Q: What does r2SCAN meta-GGA give for ZnScGaO<sub>4</sub> in P2/m (non-spin-polarized)?
A: The cell volume per atom is 11.3 Å^3/atom.

Q: What does r2SCAN meta-GGA give for TiCo<sub>6</sub>Ge<sub>6</sub> in P6/mmm?
A: The cell volume per atom is 12.6 Å^3/atom.